DFT results

According to PBEsol, the (001) surface of MnP-type PdSi in Pnma (12.2 Å film) has a mean distance to the nearest neighbour of 2.423 Å, a distance between the film's outermost nuclei of 11.00 Å and a shortest distance between two atoms of 2.408 Å.
According to PBE, a HfZrCN(11-20) slab in R3m (film thickness 6.5 Å) has a mean distance to the nearest neighbour of 2.145 Å, a distance between the film's outermost nuclei of 4.837 Å and a shortest distance between two atoms of 2.110 Å.
At the r2SCAN level, a tetragonal zirconia(100) slab (film thickness 5.4 Å) shows a mean distance to the nearest neighbour of 2.068 Å, a distance between the film's outermost nuclei of 3.852 Å and a shortest distance between two atoms of 2.045 Å.
At the r2SCAN+D3(BJ) level, an isolated sheet of BiSbSeTe$_2$ in P2$_1$/m (number of layers: 2) shows a mean distance to the nearest neighbour of 2.964 Å, a height between the outermost atoms of 17.41 Å and a mean spacing of the layers of 10.26 Å.
According to PBEsol, the (101) surface of β-BaZn2As2 in I4/mmm (3.9 Å film) has a mean distance to the nearest neighbour of 2.579 Å, a distance between the film's outermost nuclei of 2.456 Å and a shortest distance between two atoms of 2.426 Å.
At the PBE level, a film with its surfaces parallel to the (110) planes of hafnium carbide (HfC) (approx. thickness 10 Å, Ti instead of the outermost Hf) shows a mean distance to the nearest neighbour of 2.179 Å, a height between the outermost atoms of 7.985 Å and a distance from a replaced site to the nearest atom of the rest of the film of 2.074 Å.
At the PBEsol level, a CuAl$_7$(110) slab in Pmmm (film thickness 6.8 Å) shows a mean distance to the nearest neighbour of 2.714 Å, a distance between the film's outermost nuclei of 4.648 Å and a shortest distance between two atoms of 2.597 Å.
At the r2SCAN level, the (100) surface of W2MoSi6 in Fmmm (4.5 Å film) shows a mean distance to the nearest neighbour of 2.531 Å, a distance between the film's outermost nuclei of 2.689 Å and a shortest distance between two atoms of 2.447 Å.